Computed values

Compound	Space group	Method	Remark	Bulk-to-shear modulus ratio	Compressional wave velocity [km s⁻¹]	Shear-wave speed c_s [km s⁻¹]	Debye sound velocity v_D [km s⁻¹]	Θ_D [K]	Lower limit of lattice thermal conductivity [W m-1 K-1]
Fe2MnAl	P4mm	r²SCAN	metallic, and in good metals electrons carry most of the heat	2.34	5.39	2.81	3.15	401	1.1
cubic Au3Er3Sb4	I-43d, cubic	r²SCAN	-	2.07	3.66	1.99	2.22	229	0.51
trigonal Sc9C2Bi3	P-3m1, trigonal	r²SCAN	metallic, and in good metals electrons carry most of the heat	1.84	4.85	2.72	3.03	330	0.77
TiVB3	Cmcm	r²SCAN	metallic, and in good metals electrons carry most of the heat	1.06	11.1	7.15	7.85	1137	3.3
tetragonal In2CuSc	I4/mmm, tetragonal	r²SCAN	metallic, and in good metals electrons carry most of the heat	1.85	4.39	2.46	2.74	303	0.72
rhombohedral Bi3SbTe6	R-3m, rhombohedral	r²SCAN+rVV10	-	1.59	2.74	1.61	1.78	163	0.31
rhombohedral Au3Pt	R-3m, rhombohedral	r²SCAN	metallic, and in good metals electrons carry most of the heat	5.70	3.40	1.28	1.45	169	0.50
monoclinic C12H32N2O9	C2, monoclinic	r²SCAN+rVV10	-	1.99	4.55	2.49	2.78	418	1.4